DFT results

Compound, System, Method, Remark, Smallest-magnitude principal component of A(²⁷Al) [MHz], Principal ²⁷Al hyperfine coupling of second-largest magnitude [MHz], Principal ²⁷Al hyperfine coupling of largest magnitude [MHz]
wurtzite AlN, "O(N)–Ti(Al), charge 0, spin 1, about Cs symmetry, nucleus: Al with 4 N at 1.85 to 1.90 Å, 3.19 Å from the atom with the most spin", HSE06, the isotropic part lacks core polarization, 2.68, 3.77, 4.00
theta-Al2O3, "N(O)–Va(Al), charge -1, spin 1/2, on the Al site with 4 O at a mean 1.77 Å and the O site with 3 Al at a mean 1.79 Å, about C1 symmetry, nucleus: Al with 3 O at 1.74 to 1.78 Å and 1 N at 1.89 Å, 1.89 Å from the atom with the most spin", HSE06, this charge is never the stable one; the isotropic part lacks core polarization, -11.2, -17.5, -18.6